First-principles data

## Al$_{2}$PtBa (R3m), neutral missing Al atom (VAl) (site 2 of 2), 32-atom cell
HSE06 results
density of states within about 0.4 eV of the Fermi level: 0.542 states/eV per atom